Simulation summary

O-precovered Ru(0001) (θ = 0.25 ML, hcp hollows, 2×2 structure), reaction Ru(tmm)(CO)3 → C7H5O3Ru* + H* (by C-H scission, on the surface's metal atoms; Ru(tmm)(CO)3 = tricarbonyl(trimethylenemethane)ruthenium), A = 1.01 nm² per cell by r2SCAN+rVV10 (remark: not checked against measurements) -> ΔEr for forming the adsorbed products from the non-interacting reactants, with the surface annealed -2.56 eV
rutile GeO2, stress-free, space group P42/mnm, the ideal rutile cell's axes a ≤ b by r2SCAN+rVV10 -> lattice parameter a 4.404 Å, lattice parameter b 4.404 Å, lattice parameter c 2.875 Å, V per formula unit 27.87 Å3
cubic nickel monoaluminide in Pm-3m, relaxed (110)[001] shear, constant hydrostatic P = 8 GPa, stress and strain measured from the pressurized state by PBEsol (remark: past the first instability in r2SCAN) -> τ_true(γ = 21%) 19.6 GPa, τ_true(γ = 24.5%) 19.9 GPa, τ_true(γ = 28%) 19.7 GPa, τ_true(γ = 31.5%) 18.8 GPa
a-SiO2 with a surface OH coverage of 4.1 per nm², (cyclopentadienyl)tris(dimethylamido)hafnium adsorbed on a full inhibitor layer of trimethoxy(propyl)silane (bound by Si(nPr)(OMe)3 + H* → SiC5H13O2* + CH4O; 2.8 per nm²), A = 1.45 nm² per cell by r2SCAN+rVV10 (remark: not checked against measurements; one patch of a glass that a learned potential made; the slab has a lower form) -> molecular ΔE_ads (negative for binding) -0.69 eV
W(CO)6 adsorbed on bare anatase TiO2(101), coverage 0.86 per nm², intact by RPBE-D3//r2SCAN+rVV10 (remark: not checked against measurements) -> adsorption energy, defined as E(adsorbate/surface) − E(surface) − E(free adsorbate) -0.56 eV
reaction of [TaO(OH)3(H2O)2] with C3H4O4 in water to give [Ta(C3H2O4)(OH)3(H2O)] and 2 H2O, ligand, in any protonation state: malonate by PBE0-D3(BJ)/SMD//B3LYP-D4 with 12 explicit outer waters (remark: not checked against measurements, and ωB97M-V/SMD's mean absolute error on binding constants is 1.8 log units) -> base-10 logarithm of the equilibrium constant at 25 °C 5.9
bare (0001) surface of α-Al2O3, surface Al atom (bonded to 3 O, and to C of the adsorbate; 0.5 Å above the adsorbate-free surface's top heavy atom) beside reacted AlMe2(OiPr) (split into C4H10AlO (on Al and O) and CH3 (on Al)), θ = 0.73 nm⁻² by PBEsol ΔSCF on r2SCAN+rVV10 geometries (remark: its lab check passed, but had no case like this; its calibration, in a metal, may not carry over; other products may be lower) -> Al 2p3/2 core ionization energy (relative to the vacuum level of the surface with no adsorbate, calibrated using one experimental peak) 77.99 eV
gas-phase reaction Ti(C5Me5)(OMe)3 + H2 → Ti(C5Me5)H(OMe)2 + MeOH by transition-state theory on r2SCAN-D4//PBE0-D3(BJ) (remark: not checked against measurements; the saddle lies below the separated products) -> lg(k′/s⁻¹) at 200 °C and 100 Pa coreactant partial pressure, pseudo-first-order -10.2, lg(k′/s⁻¹) at 300 °C and 100 Pa coreactant partial pressure, pseudo-first-order -7.8, lg(k′/s⁻¹) at 400 °C and 100 Pa coreactant partial pressure, pseudo-first-order -6.1
bare W(110), F atom (bonded to Si, and to W of the surface; F-Si 1.70 Å, F-surface W 2.22 Å) of intact adsorbed SiF4, coverage 0.88 per nm² by RPBE ΔSCF on r2SCAN+rVV10 geometries (remark: not checked against measurements; partly dissociated, with a bond stretched by over 18%; at best metastable, as a reacted form is lower) -> ΔEB(F 1s) relative to Si-bonded F in SiF4 gas with the surface's pre-adsorption work function added -3.95 eV
amorphous InGaZnO4, O atom (bonded to 1 In and 2 Ga; 3.80 Å from the defect) at an O vacancy (charge 0; the missing O was bonded to 3 In and 1 Ga; nearest metals In at 1.7 Å, In at 2.2 Å, Ga at 2.2 Å, In at 2.3 Å and Ga at 3.5 Å) by r2SCAN (remark: such values missed their lab check; a learned potential made the glass; it may ionize in a larger cell) -> electric quadrupole coupling constant C_Q of the O-17 nucleus 5.22 MHz, η (EFG) 0.04
Zn(C2H5)(hexafluoroacetylacetonate) adsorbed on Rh(111), hfac: hexafluoroacetylacetonate by detailed balance with unit sticking on rev-vdW-DF2 (remark: this method missed its lab check on binding energies) -> log10 k_des(200 °C) in s⁻¹ -7.7, log10 k_des(300 °C) in s⁻¹ -2.9, log10 k_des(400 °C) in s⁻¹ 0.4
the gas-phase reaction SiH3I → SiH3 + I by a collision-limit estimate on ωB97M-V//PBE0-D3(BJ) (remark: not checked against measurements) -> log10 of an upper bound on the high-pressure rate constant in s⁻¹ at 200 °C -16.7, log10 of an upper bound on the high-pressure rate constant in s⁻¹ at 300 °C -10.9, log10 of an upper bound on the high-pressure rate constant in s⁻¹ at 400 °C -6.9
bixbyite In2O3 in Ia-3, Mg on In's site, charge 0, spin 1/2, on the In site with 6 O at a mean 2.19 Å, about C2 symmetry, nucleus: In with 5 O at 2.12 to 2.21 Å, 2.51 Å from the atom with the most spin, mean of 2 alike by r2SCAN on HSE06 geometries (remark: a lower, rearranged state exists; the isotropic part lacks core polarization) -> ¹¹⁵In isotropic hyperfine constant -139 MHz, ¹¹⁵In dipolar hyperfine coupling T (A∥ = A_iso + 2T) 2.05 MHz
C2/m β-Ga2O3 with 4.17% Ta-for-Ga substitution (1.6×10²¹ dopants per cm³), neutral dopant in a periodic supercell, site coordinated by 6 O, undoped r2SCAN lattice parameters, without SOC by TASK on r2SCAN geometries (remark: not checked against measurements; dopant states pin the Fermi level, so the carrier count is an estimate) -> mean energy of the second-lowest majority-spin Ta d level in the conduction band (above the valence band edge) 5.56 eV, bottom of the second-lowest majority-spin Ta d level in the conduction band (above the valence band edge) 5.46 eV, top of the second-lowest majority-spin Ta d level in the conduction band (above the valence band edge) 5.71 eV, filling of the second-lowest majority-spin Ta d level in the conduction band 0.0 %, share on Ta of the second-lowest majority-spin Ta d level in the conduction band 75 %
gas-phase reaction SiF4 → SiF3 + F by CCSD(T)//PBE0-D3(BJ) -> ΔH_rxn at 298 K 686.8 kJ/mol
two-atom system of uncharged B and Cr in free space, lowest electronic state found, relative to the separated-atom limit by scalar-relativistic LDA (remark: not checked against measurements) -> interaction energy at a separation of 0.8 Å 49.72 eV, interaction energy at a separation of 0.9 Å 27.39 eV, interaction energy at a separation of 1 Å 15.03 eV, interaction energy at a separation of 1.1 Å 8.064 eV, interaction energy at a separation of 1.2 Å 3.862 eV, interaction energy at a separation of 1.3 Å 1.182 eV
a-Ta2O5 with a surface OH coverage of 4.7 per nm², reaction Ru(dmbd)(CO)3 → Ru(dmbd)(CO)2* + CO (Ru(dmbd)(CO)3 = tricarbonyl(2,3-dimethylbutadiene)ruthenium), A = 1.27 nm² per cell by optB88-vdW//r2SCAN+rVV10 (remark: not checked against measurements; one patch of a glass that a learned potential made; other bonds change too; the slab has a lower form) -> reaction energy with the products still adsorbed, referenced to the separated reactants -0.22 eV, reaction energy from the separated reactants to the separated products 0.10 eV, desorption energy of the gaseous by-product 0.32 eV
decomposition of chemisorbed or physisorbed CH3CH(CH3)NC(CH2)NC(CH3)CH3 to surface-bound CH3CH(CH2)NC(CH2)NC(CH3)CH3 and H on Ni/Si-terminated NiSi(111) by optB88-vdW//rev-vdW-DF2 (remark: the same calculation in rev-vdW-DF2 missed its lab check) -> barrier height from the adsorbed reactant to the transition state 1.86 eV
cubic rhodium aluminide in Pm-3m, unsupported nanowire of diameter 1.46 nm with its axis along [100], made, 38 atoms per unit cell, composition Al19Rh19 by r2SCAN -> mean bond-length relaxation (d_relaxed − d_ideal)/d_ideal from the ideal cut -0.7 %, max. NW cross-sectional width (nucleus to nucleus) 13.8 Å
gas-phase reaction P(NMe2) → P + NMe2 by ωB97M(2)//PBE0-D3(BJ) (remark: not checked against measurements) -> DH_298 (bond dissociation enthalpy) 282.9 kJ/mol
amorphous indium zinc oxide with an atomic In:Zn ratio of 1:3, O atom (bonded to 1 In and 3 Zn; 3.47 Å from the defect) at an O vacancy (charge 0; the missing O was bonded to 1 In and 3 Zn; nearest metals Zn at 1.7 Å, In at 1.9 Å, Zn at 2.1 Å, Zn at 2.4 Å and Zn at 3.2 Å) by HSE06 on r2SCAN geometries (remark: such values missed their lab check; a learned potential made the glass; it may ionize in a larger cell) -> electric quadrupole coupling constant C_Q of the O-17 nucleus -2.81 MHz
pseudomorphic Pt on Hf(0001) by r2SCAN+rVV10 -> in-plane biaxial strain relative to the film's own bulk fcc (111) (positive = tensile) 14.8 %
ScHI2* + H* -> ScI2* + H2* on Al/Sc-terminated Al3Sc (111) by harmonic transition-state theory on optB88-vdW//rev-vdW-DF2 (remark: the same calculation in rev-vdW-DF2 missed its lab check on barriers; the saddle is only one stage's, and another may be higher; DFT didn't follow the whole path) -> log10(kf/s⁻¹) at 200 °C, per site at unit coverages 4.5, log10(kf/s⁻¹) at 300 °C, per site at unit coverages 6.1, log10(kf/s⁻¹) at 400 °C, per site at unit coverages 7.2, lg(k_rev/s⁻¹) at 300 °C, site-normalised, unit coverages 10.5
skutterudite rhodium triphosphide, geometry optimized at the r²SCAN level by r2SCAN (remark: its Fermi surface is small, so slight doping could change this greatly) -> Fermi velocity averaged over the Fermi surface 3.97 ×10⁵ m/s
pristine monoclinic HfO2(-111), surface Hf atom (bonded to 6 O, and to N of the adsorbate; 0.8 Å below the adsorbate-free surface's top heavy atom) beside intact adsorbed SiMe3(NMe2), θ = 0.76 nm⁻² by r2SCAN on r2SCAN+rVV10 geometries -> ground-state QTAIM charge of Hf 2.64 e, Bader charge on core-ionised Hf, counting the hole's positive charge 2.76 e
Al(EtCp) adsorbed on Al/Co-terminated CoAl(110) by RPBE//rev-vdW-DF2 (remark: the same calculation in rev-vdW-DF2 missed its lab check) -> energy of adsorption (negative = exothermic) -2.26 eV, energy of formation from Al(s), CH4(g) and H2(g) 6.45 eV
reaction H2* + Cl* → HCl* + H* on Mo(110) precovered with 8.9 Cl per nm², in-plane cell area 1.12 nm² by optB88-vdW//rev-vdW-DF2 (remark: the same calculation in rev-vdW-DF2 missed its lab check on clean surfaces' barriers; the barrier may be too high, as the path starts above the reactants' lowest state; the layer rearranges into a higher form than its reference, and a lower one may exist) -> ETS − EIS, with the reactants adsorbed separately as the initial state 0.95 eV
reaction of HBr with InCl2(H2O)–PH2 (model compound for InP) that cleaves the In–P linkage in aqueous solution, reactants plus 3 explicit H2O, preformed etchant complex conc. 1 M, incoming group attaches to the metal first by LC-ωPBE-D3(BJ)/SMD//B3LYP-D4 (remark: this method missed its lab check; includes the metal's uptake of water; the metal may hold too few waters) -> ΔG of the reactant complex vs. separated reactants (25 °C) 14.2 kJ/mol, ΔG_TS1 relative to the sum of the isolated reactants (In–Br bond making, T = 25 °C) 26.5 kJ/mol, relative Gibbs energy of intermediate 1 (bond intact, new group other than H2O on the metal center, 25 °C, separated reactants = 0) -17.4 kJ/mol, ΔG‡(TS2, H transfer) measured from the separated reactants at 25 °C 19.1 kJ/mol, Gibbs free energy change at 25 °C from the separated reactants to the second intermediate, with the bond intact and a new non-water ligand on the metal center -33.1 kJ/mol, TS3 free energy vs. free reactants (In-P bond rupture, 25 °C) -21.0 kJ/mol
cubic niobium in Im-3m, unsupported nanowire of diameter 1.24 nm with its axis along [111], made, 19 atoms/cell by RPBE on rescaled r2SCAN geometries (remark: functionals differ widely on its moments) -> N(EF) 1.32 states/(eV atom)
wurtzite ZnO with Li on 8.33% of the cation sites and Ga on 8.33% of the cation sites, stress-free, one quasi-random Zn40Li4Ga4O48 cell, single domain by HSE06 (remark: not checked against measurements) -> piezoelectric constant e33 1.10 C m⁻², piezoelectric constant e31 -0.57 C m⁻², piezoelectric constant e15 -0.41 C m⁻², clamped-film piezoelectric coefficient e31,f -1.10 C m⁻²
gaseous Mo(CO)2(PF3)⁺, doublet, cation of: dicarbonyl(trifluorophosphine)molybdenum by ωB97M-V//ωB97X-D3(BJ) -> electronic spin-state splitting E_quartet − E_doublet 0.18 eV
reaction Ir(acac)3(g) + 6 HCHO(g) → Ir(s) + 9/2 C2H4(g) + 12 CO(g) + 15/2 H2(g), acac: acetylacetonate by ωB97M(2) with measured sublimation enthalpies (remark: the same calculation in ωB97M-V missed its lab check) -> enthalpy of reaction at 298 K 7.39 eV